DFT results

CaFeGaO4 (Cmcm, #63)
functional: r²SCAN+U
Bader volume averaged over Ca sites: 11.5 Å³
Bader volume averaged over Fe sites: 9.9 Å³
Bader volume averaged over Ga sites: 9.1 Å³
Bader volume averaged over O sites: 15.1 Å³

Ba2AgAuP2 (P-6m2, #187)
functional: r²SCAN+rVV10
Bader volume averaged over Ba sites: 25.7 Å³
Bader volume averaged over Ag sites: 22.7 Å³
Bader volume averaged over Au sites: 26.1 Å³
Bader volume averaged over P sites: 26.5 Å³

TaRhIrAl (I-4m2, #119)
functional: r2SCAN
Bader volume averaged over Ta sites: 12.5 Å³
Bader volume averaged over Rh sites: 18.1 Å³
Bader volume averaged over Ir sites: 22.7 Å³
Bader volume averaged over Al sites: 6.0 Å³

BiScIrO6 (P-31c, #163)
functional: r2SCAN
Bader volume averaged over Bi sites: 17.4 Å³
Bader volume averaged over Sc sites: 8.3 Å³
Bader volume averaged over Ir sites: 10.7 Å³
Bader volume averaged over O sites: 13.6 Å³

Hf4In5Al (P4/m)
functional: r2SCAN
Bader volume averaged over Hf sites: 18.4 Å³
Bader volume averaged over In sites: 23.6 Å³
Bader volume averaged over Al sites: 18.2 Å³

Ba3Pd8Ag (R3m)
functional: r2SCAN
Bader volume averaged over Ba sites: 22.6 Å³
Bader volume averaged over Pd sites: 19.8 Å³
Bader volume averaged over Ag sites: 20.4 Å³

Ba2NiSb2 (C2/m, #12)
functional: r²SCAN+rVV10
Bader volume averaged over Ba sites: 29.4 Å³
Bader volume averaged over Ni sites: 20.9 Å³
Bader volume averaged over Sb sites: 40.6 Å³

LaHfTiIr2 (I-4m2, #119)
functional: r2SCAN
Bader volume averaged over La sites: 22.3 Å³
Bader volume averaged over Hf sites: 14.8 Å³
Bader volume averaged over Ti sites: 11.2 Å³
Bader volume averaged over Ir sites: 29.0 Å³

ScMnSn (P-62m, #189)
functional: r2SCAN
Bader volume averaged over Sc sites: 12.8 Å³
Bader volume averaged over Mn sites: 17.2 Å³
Bader volume averaged over Sn sites: 31.6 Å³

Ca10Bi4O3 (I4/mmm, #139)
functional: r²SCAN+rVV10
Bader volume averaged over Ca sites: 14.7 Å³
Bader volume averaged over Bi sites: 53.3 Å³
Bader volume averaged over O sites: 16.5 Å³

Hf2Pd3Hg (P4mm, #99)
functional: r2SCAN
Bader volume averaged over Hf sites: 13.3 Å³
Bader volume averaged over Pd sites: 19.3 Å³
Bader volume averaged over Hg sites: 21.5 Å³

Cu6AsSe2 (C2/c, #15)
functional: r2SCAN
Bader volume averaged over Cu sites: 13.0 Å³
Bader volume averaged over As sites: 19.0 Å³
Bader volume averaged over Se sites: 23.7 Å³

C13H18N6O (P-1, #2)
functional: r²SCAN+rVV10
Bader volume averaged over C sites: 8.6 Å³
Bader volume averaged over H sites: 5.9 Å³
Bader volume averaged over O sites: 16.0 Å³
Bader volume averaged over N sites: 14.2 Å³

(NH4)2SnP4O13 (P-1, #2)
functional: r²SCAN+rVV10
Bader volume averaged over N sites: 15.4 Å³
Bader volume averaged over H sites: 2.6 Å³
Bader volume averaged over Sn sites: 9.4 Å³
Bader volume averaged over P sites: 2.9 Å³
Bader volume averaged over O sites: 16.3 Å³

Ca8PtAg2 (C2/m, #12)
functional: r2SCAN
Bader volume averaged over Ca sites: 19.7 Å³
Bader volume averaged over Pt sites: 64.0 Å³
Bader volume averaged over Ag sites: 59.2 Å³

Hf2Ti4Al3N3 (C2/c, #15)
functional: r2SCAN
Bader volume averaged over Hf sites: 14.9 Å³
Bader volume averaged over Ti sites: 9.9 Å³
Bader volume averaged over Al sites: 20.3 Å³
Bader volume averaged over N sites: 11.4 Å³